Calculated properties

the SiH$_{3}$⁺ + SnH$_{2}$ + 2e⁻ fragmentation channel of gas-phase SnH$_{2}$(SiH$_{3}$) under electron impact was studied in r²SCAN-D4//ωB97X-D3(BJ) (remark: not checked against measurements), where its thermochemical threshold at 0 K equals 10.12 eV.
Within r²SCAN-D4//ωB97X-D3(BJ), dissociative electron attachment to gas-phase SF$_{5}$Br yielding F⁻ and SF$_{4}$Br (remark: not checked against measurements; a species has a lower, rearranged form) is found to have a thermochemical threshold at 0 K of 0.81 eV.
the gas-phase ion-pair formation e⁻ + GaCl2(NMe3) → GaCl2⁻ + NMe3⁺ + e⁻ was studied in ωB97M-V//ωB97X-D3(BJ) (remark: not checked against measurements), where its thermochemical threshold at 0 K equals 5.82 eV.
Within r²SCAN-D4//ωB97X-D3(BJ), the gas-phase dissociative ionization e⁻ + ZrCp(NMe2) → ZrCp + NMe2⁺ + 2 e⁻ (remark: not checked against measurements; a ground state's spin is unsure; the ion is taken intact, though it has a lower isomer) is found to have a thermochemical threshold at 0 K of 12.22 eV.
Within r²SCAN-D4//ωB97X-D3(BJ), the gas-phase dissociative ionization e⁻ + MgBr(NH2) → Mg(NH2) + Br⁺ + 2 e⁻ (remark: not checked against measurements) is found to have a thermochemical threshold at 0 K of 16.02 eV.
the appearance of Br⁺ from gaseous IrClBr$_{2}$ under electron impact (co-products: IrClBr + 2 e⁻) was studied in CCSD(T)//ωB97X-D3(BJ) (remark: not checked against measurements), where its thermochemical threshold at 0 K equals 13.66 eV.
Within CCSD(T)//ωB97X-D3(BJ), the gas-phase ion-pair formation e⁻ + BHFCl → BHF⁺ + Cl⁻ + e⁻ (remark: not checked against measurements) is found to have a thermochemical threshold at 0 K of 9.67 eV.
the appearance of H⁺ from gaseous CHFI under electron impact (co-products: CFI + 2 e⁻) was studied in B2GP-PLYP-D3(BJ)//ωB97X-D3(BJ) (remark: not checked against measurements), where its thermochemical threshold at 0 K equals 16.97 eV.